When Sr5CaAs4P2 (space group Amm2) is calculated with HSE06, the energy of mixing from Ca3As2P and Sr3As2P in the P-62m structure is 5.009 meV/atom.